{"compound": "Au2InSn", "system": "(11-20) surface slab, thickness ≈ 8 Å, indices referred to the ordered cell, Bi substituted for the outermost In", "method": "DFT-PBEsol", "theoretical band gap [eV]": 0.0}
{"compound": "monoclinic Fe10SnSi", "space_group": "C2/m, #12", "method": "MACE-MPA-0 (machine-learned potential)", "bulk modulus [GPa]": 173}
{"compound": "hexagonal LiNbO2", "space_group": "P6_3/mmc, #194", "system": "Au on the Nb site (Au_Nb), site fraction 1/8", "method": "DFT (LDA)", "net spin moment of the cell [μB]": 2, "largest spin moment on one atom [μB]": 0.192}
{"compound": "monoclinic Hf2ZrVS8", "space_group": "P2/m, #10", "system": "Cl on the S site (Cl_S) (next to 2 Hf and 1 V), site fraction 1/16", "method": "PET-OMat-S (machine-learned potential)", "remark": "doubtful: it includes the strain energy of another functional's geometry", "substitution energy [eV]": -1.1}
{"compound": "LaY2Ga6", "space_group": "P-31m", "system": "neutral La-on-Y antisite, 27-atom cell, from the pure elements", "method": "DFT (LDA)", "remark": "doubtful: it includes the strain energy of another functional's geometry", "formation energy [eV]": -0.2}
{"compound": "AuHS", "space_group": "Aem2", "method": "vdW-DF3-opt2", "volume [Å³/atom]": 18}
{"compound": "tetragonal CaRhGa3", "space_group": "I4mm, #107", "method": "r2SCAN+rVV10", "theoretical band gap [eV]": 0.0}
{"compound": "tetragonal Nb8Ir", "space_group": "I4/mmm, #139", "method": "r2SCAN+SOC", "theoretical band gap [eV]": 0.0}
{"compound": "monoclinic In2GaP3", "space_group": "P2_1, #4", "system": "Zn on the Ga site (Zn_Ga), site fraction 1/4", "method": "DFT (r2SCAN)", "substitution energy [eV]": 1.0}
{"compound": "sigma-Ni2P2O7(010) surface", "system": "slab thickness = 9.8 Å", "method": "DFT (r2SCAN)", "remark": "not the ground state", "magnetic moment [μB/atom]": 0.4}
{"compound": "orthorhombic Na4Tl12TeBr15", "space_group": "Imm2, #44", "method": "hybrid DFT (HSE06)", "theoretical widest gap near the Fermi level [eV]": 1.861, "theoretical gap between filled and empty levels [eV]": 0.000}
{"compound": "zincblende AlN", "system": "Te on the Al site (Te_Al), site fraction 1/27", "method": "hybrid DFT (HSE06)", "remark": "doubtful", "net spin moment of the cell [μB]": 0.250, "largest spin moment on one atom [μB]": 0.083}
{"compound": "TiFeCuAl", "space_group": "F-43m", "system": "(110) surface, 16.6 Å film", "method": "DFT (LDA)", "density of states within about 0.2 eV of the Fermi level [states/eV per atom]": 0.840}
{"compound": "orthorhombic NbPd3Au5", "space_group": "Imm2, #44", "method": "DFT (r2SCAN)", "density [g/cm³]": 15.51, "mean distance to the nearest neighbour [Å]": 2.783, "lattice constant a [Å]": 3.955, "lattice constant b [Å]": 8.797, "lattice constant c [Å]": 8.597, "mean distance from Pd to its 12 nearest neighbours [Å]": 2.865}
{"compound": "tetragonal Au5AgZn4(110) surface", "space_group": "P4/mmm, #123", "system": "slab thickness = 8.6 Å", "method": "hybrid DFT (HSE06)", "theoretical band gap [eV]": 0.0}
{"compound": "monoclinic Ga2SSe2", "space_group": "Cm, #8", "system": "neutral S monovacancy (V_S), 30-atom supercell, referenced to the pure elements", "method": "hybrid DFT (HSE06)", "remark": "doubtful: it includes the strain energy of another functional's geometry", "formation energy [eV]": 3.2}
{"compound": "tetragonal LaCu3Ga4", "space_group": "P4/mmm, #123", "method": "DFT (r2SCAN)", "lattice constant a [Å]": 4.147, "lattice constant c [Å]": 8.034}
{"compound": "Al2BAs3", "space_group": "Imm2", "method": "hybrid DFT (HSE06)", "theoretical band gap [eV]": 1.4}
{"compound": "hexagonal Ti2Pt3Pd3", "space_group": "P6_3/mmc, #194", "system": "neutral antisite Pd on the Ti sublattice (Pd_Ti) (site 1 of 2), cell size N_atoms = 48", "method": "DFT-PBEsol", "density of states within about 0.4 eV of the Fermi level [states/eV per atom]": 0.522}
{"compound": "B1 YP", "method": "DFT-PBEsol", "density of states within about 0.4 eV of the Fermi level [states/eV per atom]": 0.115}
{"compound": "tetragonal Pb4SSe3", "space_group": "P4/mmm, #123", "method": "hybrid DFT (HSE06)", "lattice constant a [Å]": 4.335, "lattice constant c [Å]": 12.22, "density [g/cm³]": 7.938, "mean distance to the nearest neighbour [Å]": 3.029, "mean distance from Se to its 6 nearest neighbours [Å]": 3.069}
{"compound": "tetragonal Nb4CoAs(101) surface", "space_group": "P4/mcc, #124", "system": "slab thickness = 3.9 Å", "method": "DFT (r2SCAN)", "surface energy [J/m2]": 2.0}
{"compound": "monoclinic TaWS3Se", "space_group": "Cm, #8", "system": "2D slab, 1L nanosheet", "method": "r2SCAN+D3(BJ)", "cleavage energy [J/m2]": 0.5}
{"compound": "Pt4PdCu4", "space_group": "I4/mmm", "system": "neutral H interstitial, 27-atom cell", "method": "r2SCAN+D3(BJ)-ATM+SOC", "density of states within about 0.4 eV of the Fermi level [states/eV per atom]": 0.637}
{"compound": "chalcopyrite ZnGeP2", "space_group": "I-42d", "system": "Rh substituting for Ge, 1 in 10", "method": "DFT (r2SCAN)", "lattice constant a [Å]": 5.415, "lattice constant c [Å]": 10.80, "mean distance from the doped site to its 4 nearest neighbours [Å]": 2.272, "change in volume per atom [%]": -0.493}
{"compound": "hexagonal VSn2", "space_group": "P6_422, #181", "method": "DFT (r2SCAN)", "density of states within about 0.2 eV of the Fermi level [states/eV per atom]": 0.240, "spin polarisation near the Fermi level [%]": -88.64, "largest spin moment on one atom [μB]": 1.248}
{"compound": "orthorhombic Cd2SSe(100) surface", "space_group": "Pmmn, #59", "system": "slab thickness = 3.9 Å", "method": "hybrid DFT (HSE06)", "ionization potential [eV]": 5.9}
{"compound": "cubic Ca2Rh", "space_group": "Fm-3m, #225", "method": "DFT (r2SCAN)", "density of states within about 0.2 eV of the Fermi level [states/eV per atom]": 0.791, "mean Fermi velocity [10⁵ m/s]": 3.942}
{"compound": "orthorhombic Ba2HgSb2", "space_group": "Cmc2_1, #36", "system": "neutral Hg monovacancy (V_Hg), 30-atom supercell, referenced to the pure elements", "method": "hybrid DFT (HSE06)", "remark": "doubtful: it includes the strain energy of another functional's geometry", "formation energy [eV]": 2.0}
{"compound": "W3Se2Te4", "space_group": "P3m1", "system": "Sb substituting for Se (site 2 of 2), 1 in 8", "method": "BEEF-vdW", "theoretical widest gap near the Fermi level [eV]": 0.690, "theoretical gap between filled and empty levels [eV]": 0.000}
{"compound": "tetragonal PuCu2Si2", "space_group": "I4/mmm, #139", "method": "hybrid DFT (HSE06)", "remark": "not the ground state", "density of states within about 0.4 eV of the Fermi level [states/eV per atom]": 0.205, "spin polarisation near the Fermi level [%]": 5.64, "largest spin moment on one atom [μB]": 4.753}
{"compound": "orthorhombic Rb3Li2I5(010) surface", "space_group": "Immm, #71", "system": "slab thickness = 12.2 Å", "method": "DFT (r2SCAN)", "ionization potential [eV]": 5.6}